Calculated properties

Formula & Symmetry & Method & Result \\
\hline
YAgAl$_{2}$ & #63 & r²SCAN & electric field gradient V$_{zz}$ at Y 1.32 ×10²¹ V/m²; Y quadrupolar asymmetry parameter η$_{Q}$ 0.22; electric field gradient V$_{zz}$ at Ag 2.78 ×10²¹ V/m²; Ag quadrupolar asymmetry parameter η$_{Q}$ 0.99; electric field gradient V$_{zz}$ at Al 0.94 ×10²¹ V/m²; Al quadrupolar asymmetry parameter η$_{Q}$ 0.52 \\
Y$_{2}$Co$_{17}$C & #12 & r²SCAN & electric field gradient V$_{zz}$ at Y -7.32 ×10²¹ V/m²; Y quadrupolar asymmetry parameter η$_{Q}$ 0.68; electric field gradient V$_{zz}$ at C 0.22 ×10²¹ V/m²; C quadrupolar asymmetry parameter η$_{Q}$ 0.85 \\
Y2In2Al & P4/mbm & r²SCAN & electric field gradient V$_{zz}$ at Al -0.22 ×10²¹ V/m²; Al quadrupolar asymmetry parameter η$_{Q}$ 0.00; Al quadrupolar coupling constant C$_{Q}$ (absolute value) 0.773 MHz; highest NQR transition frequency for Al 0.232 MHz \\
InZrS$_{2}$ & #164 & r²SCAN & electric field gradient V$_{zz}$ at In 9.39 ×10²¹ V/m²; In quadrupolar asymmetry parameter η$_{Q}$ 0.00; In quadrupolar coupling constant C$_{Q}$ (absolute value) 175 MHz; highest NQR transition frequency for In 29.2 MHz; electric field gradient V$_{zz}$ at Zr -2.00 ×10²¹ V/m²; Zr quadrupolar asymmetry parameter η$_{Q}$ 0.00 \\